DFT results

formula & theory & remark & calculated gap with tail states [eV] \\
\hline
amorphous Si72Ta28 oxide & hybrid DFT (HSE06) & a learned potential made the glass & 5.36 \\
amorphous Mg59.5Si40.5 oxide & DFT (r2SCAN) & a learned potential made the glass & 4.24 \\
amorphous Si72Al17Sc11 oxide & DFT (r2SCAN) & a learned potential made the glass & 4.57 \\
amorphous Mg-Si-O (cation ratio Mg:Si = 65:35) & hybrid DFT (HSE06) & a learned potential made the glass & 5.25 \\
amorphous Si69Ta31 oxynitride with 36% N & DFT (r2SCAN) & a learned potential made the glass & 2.47 \\
amorphous Al68Si20Sc12 oxide & hybrid DFT (HSE06) & a learned potential made the glass & 5.52 \\
amorphous Sr22.8Si21.9O33.2N22.2 & hybrid DFT (HSE06) & a learned potential made the glass & 3.51 \\
amorphous Si-Sr-Y-O (cation ratio Si:Sr:Y = 42:29:29) & DFT (r2SCAN) & a learned potential made the glass & 4.38 \\
amorphous Si-Sr-Mg-O (cation ratio Si:Sr:Mg = 39:39:22) & hybrid DFT (HSE06) & a learned potential made the glass & 5.24 \\
amorphous Si23.5Ta6.1Sc4.4O60N5.9 & hybrid DFT (HSE06) & a learned potential made the glass & 4.48 \\
amorphous Si-Mg-Ta-O (cation ratio Si:Mg:Ta = 42:38:20) & DFT (r2SCAN) & a learned potential made the glass & 4.16 \\
amorphous Si-La-Y-O (cation ratio Si:La:Y = 58:28:14) & hybrid DFT (HSE06) & a learned potential made the glass & 5.83 \\
amorphous Si-Y-O (cation ratio Si:Y = 74:26) & hybrid DFT (HSE06) & a learned potential made the glass & 5.86 \\
amorphous La50Si50 oxide & DFT (r2SCAN) & a learned potential made the glass & 4.45 \\
amorphous Si-Sr-Al-Sc-O (cation ratio Si:Sr:Al:Sc = 39:36:15:10) & hybrid DFT (HSE06) & a learned potential made the glass & 5.26 \\
amorphous Si30.7Sc6.3O47.2N15.7 & hybrid DFT (HSE06) & a learned potential made the glass & 4.42 \\